{"formula": "an isolated pair of neutral N and Sc atoms", "case": "lowest electronic state found, relative to the separate atoms", "xc": "scalar-relativistic ωB97M-V", "remark": "not checked against measurements", "interatomic potential at 0.1 Å [eV]": 10775.9, "interatomic potential at 0.125 Å [eV]": 7561.4, "interatomic potential at 0.15 Å [eV]": 5571.3, "interatomic potential at 0.2 Å [eV]": 3275.6, "interatomic potential at 0.25 Å [eV]": 2053.3, "interatomic potential at 0.3 Å [eV]": 1357.8}
{"formula": "amorphous SiO₂ surface with 1.4 free OH/nm²", "case": "etch step (*O)3Si(OH) + HF(g) + H2O(g) → (*O)2SiF(OH) + *OH + H2O(g) (HF breaking the Si-O back bond, with H2O as the proton's relay), Si site with initial Si-O bond lengths of 1.62, 1.63, 1.65 and 1.66 Å, cleavage of the 1.66 Å bond, 1.45 nm² surface cell", "xc": "transition-state theory on RPBE//r²SCAN+rVV10", "remark": "r2SCAN+rVV10 missed its lab check on barriers; a lower adsorbed state, with the proton already passed, may exist; one patch of a glass that a learned potential made; one site of one small amorphous model; the surface is metastable, as it has a lower form", "log10 k (k in s⁻¹, reaction from the adsorbed state, 25 °C)": -4.1, "log10 k (k in s⁻¹, reaction from the adsorbed state, 250 °C)": 2.7, "log10 k (k in s⁻¹, reaction from the adsorbed state, 600 °C)": 6.3}
{"formula": "bare W(110) versus amorphous Si3N4 with 4.3 NH2 and 4.3 NH per nm²", "case": "initial uptake of trichloro(cyclopentadienyl)hafnium after the inhibitor acetylacetone (enol) (100 Pa; a full layer wherever it stays), precursor at 10 Pa", "xc": "transition-state theory on optB88-vdW//r²SCAN+rVV10 (no better than guessing on published processes)", "remark": "r2SCAN+rVV10 missed its lab check on sticking probabilities; first steps on ideal surfaces, not a film's selectivity; one patch of a glass that a learned potential made; the limits are for a further step that takes 1 s or no time; the slab has a lower form; this approach missed its lab check on selectivity; uptake on W(110) is rough", "lower limit of log_10[R_uptake(W(110))/R_uptake(Si₃N₄)] at 150 °C": 23.7, "lower limit of log_10[R_uptake(W(110))/R_uptake(Si₃N₄)] at 250 °C": 18.5, "lower limit of log_10[R_uptake(W(110))/R_uptake(Si₃N₄)] at 350 °C": 13.8, "upper estimate of log10 of the uptake rate on W(110) relative to Si₃N₄ at 150 °C": 45.3, "upper estimate of log10 of the uptake rate on W(110) relative to Si₃N₄ at 250 °C": 37.0, "upper estimate of log10 of the uptake rate on W(110) relative to Si₃N₄ at 350 °C": 31.4}
{"formula": "S solute at the Σ5(210)[001] STGB in fcc Cu", "case": "lowest-energy interstitial site, one solute atom per 0.86 nm²", "xc": "DFT (r2SCAN)", "remark": "this method missed its lab check", "dopant or impurity segregation energy, bulk Cu substitutional site as zero (negative if trapped) [eV]": -0.80}
{"formula": "reaction Sn(SiH₃)(g) + e⁻ → Sn⁺(g) + SiH₃⁻(g) + e⁻", "xc": "CCSD(T)//ωB97X-D3(BJ)", "remark": "not checked against measurements", "0 K thermochemical threshold energy [eV]": 7.87}
{"formula": "F⁻-induced Si–Ge bond scission in the SiGe model cluster Si(GeH₃)(OH)₂-GeH₃ in water", "case": "associative pathway, 3 additional explicit waters, etchant concentration 1 mol/L", "xc": "LC-ωPBE-D3(BJ)/SMD//B3LYP-D4", "remark": "this method missed its lab check", "ΔG of the product complex vs. separated reactants (25 °C) [kJ mol⁻¹]": -58.1}
{"formula": "t-BaTiO₃(001) (space group P4mm) between Ni-terminated NiAl(001) electrodes in short circuit", "case": "16 cation planes thick, ending in TiO2 below and BaO above, CsCl-type NiAl strained to fit the film, abrupt single-domain model, polarized toward the top interface, reached by spontaneous reversal from the opposite polarity, planes counted from the interface that the polarization points away from", "xc": "r²SCAN+rVV10", "remark": "not checked against measurements", "local density of states at the Fermi energy in cation plane 13 [per eV per cation]": 0.00089, "local density of states at the Fermi energy in cation plane 14 [per eV per cation]": 0.00026, "local density of states at the Fermi energy in cation plane 15 [per eV per cation]": 0.013, "local density of states at the Fermi energy in cation plane 16 [per eV per cation]": 0.025}
{"formula": "low-density a-InGaZnO₄ (ρ = 5.53 g/cm³)", "case": "O atom (neighbours Ga at 1.88 Å (which has 4 O), Zn at 1.96 Å (4 O), In at 2.40 Å (6 O), In at 2.41 Å (6 O)), melt-quench model no. 3, without defects, 1 eV smearing, energy calibration from the experimental ZnO peak position", "xc": "r²SCAN with half a core hole", "remark": "such values missed their lab check; a learned potential made the glass", "O K-edge XANES onset energy at σ = 0.25 Mb [eV]": 531.88, "O K-edge XAS centroid (528–548 eV) [eV]": 538.61, "O K-edge NEXAFS peak position (1st of 2) [eV]": 534.4, "hν at the 2nd of 2 O K-edge absorption maxima [eV]": 538.9}
{"formula": "an isolated pair of neutral O and Te atoms", "case": "lowest electronic state found, head-on collision, by centre-of-mass energy", "xc": "scalar-relativistic Hartree-Fock", "remark": "not checked against measurements", "r_min at 1 eV [angstrom]": 1.537, "r_min at 3 eV [angstrom]": 1.471, "r_min at 10 eV [angstrom]": 1.333, "r_min at 30 eV [angstrom]": 1.163, "r_min at 100 eV [angstrom]": 0.934, "r_min at 300 eV [angstrom]": 0.692}
{"formula": "β-silicon nitride", "case": "B replacing Si (BSi), charge -1, Cs symmetry, local vibrational mode: the 2nd highest of 3, mostly of atoms other than the defect's B, in a phonon gap", "xc": "PBEsol at r²SCAN's lattice", "remark": "its lab check passed, but had no case like this", "harmonic frequency ω [cm^-1]": 794}
{"formula": "LuRu₃B₂ (lutetium ruthenium boride)", "sg": "P6/mmm", "case": "at the r2SCAN equilibrium geometry", "xc": "r²SCAN+SOC", "Sharvin conductance per unit area through the (0001) plane [×10¹⁵ S/m²]": 0.773, "Sharvin conductance per unit area through the (101̄0) plane [×10¹⁵ S/m²]": 0.561, "Sharvin conductance per unit area through the (112̄0) plane [×10¹⁵ S/m²]": 0.560, "Sharvin conductance per unit area through the (101̄1) plane [×10¹⁵ S/m²]": 0.724}
{"formula": "an O dangling bond (backed by two Hf) near the interface of amorphous HfO2 on monolayer WS2", "case": "1.1 Å into the amorphous HfO2 from interface 2, total charge 0, reaction: O-H + H′2 → O-H′ + HH′", "xc": "r²SCAN+rVV10 + transition-state theory with a kT/h prefactor", "remark": "one path at one site in one model; not checked against measurements", "log10 of the ZPE-corrected forward rate constant in s⁻¹ at 125 °C": -20.7, "log10 of the ZPE-corrected forward rate constant in s⁻¹ at 400 °C": -6.8, "common logarithm of the zero-point-corrected back-reaction rate in s⁻¹ at 125 °C": -20.7, "common logarithm of the zero-point-corrected back-reaction rate in s⁻¹ at 400 °C": -6.8}